HSE06 ΔSCF on r²SCAN+rVV10 geometries run on gaseous hydridodimethylaluminium (AlHMe2), Al atom (bonded to H and 2 C), isolated molecule (remark: its lab check passed, but lacked some of these elements; its calibration, in a metal, may not carry over) finished: Al 2p3/2 XPS binding energy on the vacuum scale with single-line experimental calibration = 79.76 eV